Computed values

[r²SCAN+rVV10] cubic Al(111)/trigonal SrSb₂O₆(10-11) junction (remark: this method failed a lab check: work of separation): interfacial work of separation = 1.95 J m-2
[r²SCAN+rVV10 with HSE06 band edges] orthorhombic CaSO₄(010)/monoclinic Zn₃Mo₂O₉(10-2) stack: valence band offset ΔE_v (positive if lower in Zn₃Mo₂O₉) = -0.630 eV, conduction band offset ΔE_c (positive if lower in Zn₃Mo₂O₉) = 3.18 eV
[r²SCAN+rVV10 with HSE06 band edges] triclinic HfZrO₄(001) [baddeleyite (001)]/orthorhombic Sr₂Sn(100) stack: valence band offset ΔE_v (positive if lower in Sr₂Sn) = -4.54 eV, conduction band offset ΔE_c (positive if lower in Sr₂Sn) = 0.297 eV
[r²SCAN+rVV10] Os(0001) on N-terminated Ta₂N(11−21) (ε-Fe2N structure): interfacial work of separation = 3.47 J m-2, min(W_sep, 2γ_metal) = 3.47 J m-2, contact angle = 92.7 degrees, interfacial distance = 1.62 Å
[r²SCAN+rVV10 with HSE06 band edges] Im-3m Ta(100) on F-43m ZnS(100), fit 2 (remark: this method failed a lab check: a barrier's change between two metals on one substrate): φ_Bn = 1.60 eV, φ_Bp = 1.80 eV; vs observed: Ta on ZnS: Schottky barrier for electrons 1.1 eV (300 K, n-type, highest reported value)
[r²SCAN+rVV10 with HSE06 band edges] cubic ZnS(110)/cubic CeO₂(110) stack: valence band offset ΔE_v (positive if lower in CeO₂) = 1.76 eV, conduction band offset ΔE_c (positive if lower in CeO₂) = 1.69 eV
[r2SCAN] hexagonal Zr₃SiB₅ (space group P-62m, No. 189): bulk modulus K = 217 GPa
[r²SCAN+rVV10] cubic Bi₂Ru₂O₇(100)/cubic HfN(100) junction: interfacial work of separation = 3.33 J m-2, minimum atom–atom distance between film and substrate = 1.89 Å, contact potential difference = 2.27 eV